{"compound": "the reaction Zr(N(CH3)2)* → Zr(CH3NCH2)* + H* on Si-terminated ZrSi2(021) (axes c < a < b)", "method": "harmonic transition-state theory on r²SCAN+rVV10//rev-vdW-DF2", "remark": "the same calculation in rev-vdW-DF2 missed its lab check on barriers; the barrier may be too low, as DFT didn't follow the whole path", "log₁₀ of the forward rate constant kf (s⁻¹) at 200 °C": 3.1, "log₁₀ of the forward rate constant kf (s⁻¹) at 300 °C": 4.7, "log₁₀ of the forward rate constant kf (s⁻¹) at 400 °C": 5.8, "lg(k_rev/s⁻¹) at 300 °C, site-normalised, unit coverages": 6.5}
{"compound": "gaseous MoO2(NH2)⁻", "system": "singlet, anion of: amidodioxomolybdenum", "method": "r²SCAN-D4//ωB97X-D3(BJ)", "electronic energy of the triplet state with respect to the singlet state [eV]": 0.18}